Calculated properties

Within derived from AFQMC on cohesion (with the RPA's size correction), CsTlO2 in I-42d is found to have a cohesive energy gain due to electron correlation of 2.00 eV per atom. Within derived from AFQMC on cohesion (with the RPA's size correction), silver aluminium oxide in I-42d is found to have a cohesive energy gain due to electron correlation of 1.76 eV per atom. Within derived from AFQMC on cohesion (with the RPA's size correction), CaMgMo2N4 in P-3m1 is found to have a cohesive energy gain due to electron correlation of 3.73 eV per atom. B1 zinc monoxide was studied in derived from AFQMC on cohesion (with the RPA's size correction), where its cohesive energy gain due to electron correlation equals 1.64 eV per atom. Within derived from AFQMC on cohesion (with the RPA's size correction), Ge2TeO6 in P-31m is found to have a cohesive energy gain due to electron correlation of 2.45 eV per atom. Within derived from AFQMC on cohesion (with the RPA's size correction), Cu2CdSiS4 in I-42m is found to have a cohesive energy gain due to electron correlation of 1.73 eV per atom. BaPoO3 in Imma was studied in derived from AFQMC on cohesion (with the RPA's size correction), where its cohesive energy gain due to electron correlation equals 2.56 eV per atom. rutile GeO2 in P42/mnm was studied in derived from AFQMC on cohesion (with the RPA's size correction), where its cohesive energy gain due to electron correlation equals 2.23 eV per atom. layered hexagonal MgMoN2 was studied in derived from AFQMC on cohesion (with the RPA's size correction), where its cohesive energy gain due to electron correlation equals 3.63 eV per atom. BiGeSbO6 in P312 was studied in derived from AFQMC on cohesion (with the RPA's size correction), where its cohesive energy gain due to electron correlation equals 2.43 eV per atom. Within derived from AFQMC on cohesion (with the RPA's size correction), AuGaSe2 in C2 is found to have a cohesive energy gain due to electron correlation of 1.62 eV per atom.